Calculated properties

Within DD-RSH-CAM with spin-orbit coupling, SrAlSiN3 (P21) is found to have an offset of the lowest direct gap above the band gap calculated with DD-RSH-CAM of 0.15 eV.
Tl2(IO3)3 (P-1) was studied in r²SCAN, where its ρ equals 6.29 g/cm3, its energy relative to competing phases equals -15 meV atom⁻¹ and its atomisation energy per atom equals 2.88 eV per atom.
USn3 (Pm-3m) was studied in r²SCAN, where its magnetic moment equals 0.0 μ_B/atom.
SrCu2GeSe4 (Ama2) was studied in r2SCAN+rVV10, where its ρ equals 5.34 g/cm3, its energy relative to competing phases equals 14 meV atom⁻¹ and its atomisation energy per atom equals 3.93 eV per atom. Measurements on it find a density of 5.279 g/cm³ (orthorhombic, single crystal, from X-ray cell).
The (013) surface of NbCoRu (Imma) was studied in r²SCAN, where its workfunction equals 4.6 eV.
Within HSEsol, MnSc7In8Se16 (C2/m) is found to have a max. atomic moment of 4.46 μ_B and a μ_0M_s of 0.07 T.
RbVMo2O8 (P-3m1) was studied in r2SCAN+U, where its max. atomic moment equals 1.47 μ_B, its μ_0M_s equals 0.00 T and its FM stabilisation energy against the most favourable competing order equals -2 meV per magnetic atom.
Within r²SCAN, the ZrVMo(010) surface (Imma) is found to have a workfunction of 3.9 eV.
Sc6IrAg5 (Cmmm) was studied in r²SCAN, where its B0 equals 97 GPa.
Within r2SCAN+rVV10, Ag2BeSnTe4 (I-42m) is found to have a magnetic moment of 0.0 μ_B/atom.
The (301) surface of AuZn4 (I4/m) was studied in r²SCAN, where its E_surf equals 0.8 J/m2.
Within r²SCAN, the Nb2As4O15(10-2) surface (P21) is found to have a VBM depth below vacuum of 8.7 eV.